DFT results

Mg3Co9Si16O39(CN)F9 [P1] by r2SCAN+U => rigidity modulus 18 GPa, Young's modulus of elasticity 47 GPa
AlCo2Fe4Mg4Ge6 [Cmm2] by r2SCAN => rigidity modulus 41 GPa, Young's modulus of elasticity 105 GPa
ThMn2GeSi [I4mm] by r2SCAN => rigidity modulus 71 GPa, Young's modulus of elasticity 173 GPa
Ni5Tc3Ti8 [Pm-3m] by r2SCAN => rigidity modulus 68 GPa, Young's modulus of elasticity 182 GPa